Computed values

With r2SCAN+rVV10, we obtain for ZrO2 (polar orthorhombic Pca2₁) doped with In on 6.25% of the cation sublattice and charge-balanced by vacancies on 1.56% of O sites ((111) film, +2% biaxial strain, Zr30In2O63 SQS cell, homogeneous polarization switching via Pbcm with O crossing the cation planes) (remark: not checked against measurements) a ferroelectric switching barrier of 167.5 meV per formula unit, an E_reversed − E_initial (dopants fixed in place) of 12.6 meV per formula unit, a Ps along c (ΔP/2) of 71.3 μC/cm² and a spontaneous polarisation normal to the film surface, Ps,⊥ of 40.6 μC/cm². Calculations on polar orthorhombic Hf0.5Zr0.5O2 (space group Pca2₁) ((101)-oriented film at -1% epitaxial strain, biaxial, one Hf16Zr16O64 special quasirandom structure, uniform switching in which polar layers become spacers and vice versa) with r2SCAN+rVV10 (remark: not checked against measurements) yield a ferroelectric switching barrier of 62.7 meV per formula unit, a Ps along c (ΔP/2) of 56.1 μC/cm² and a spontaneous polarisation normal to the film surface, Ps,⊥ of 40.8 μC/cm². With HSE06 on r2SCAN+rVV10 geometries, we obtain for ZrO2 (polar orthorhombic Pca2₁) doped with Ga on 6.25% of the cation sublattice and charge-balanced by vacancies on 1.56% of O sites ((001) film biaxially strained by -2%, one Zr30Ga2O63 SQS, P reversal in 32 f.u., lowest path found, path unconstrained) (remark: not checked against measurements; its saddle is one of uniform reversal) a ferroelectric switching barrier of 27.5 meV per formula unit. With HSE06 on r2SCAN+rVV10 geometries, we obtain for polar orthorhombic (Pca21) HfO2 with Al on 6.25% of the cation sites and Ta on 6.25% of the cation sites ((001) film biaxially strained by 0%, one Hf28Al2Ta2O64 SQS, P reversal in 32 f.u., lowest path found, path unconstrained) (remark: not checked against measurements) a ferroelectric switching barrier of 38.5 meV per formula unit.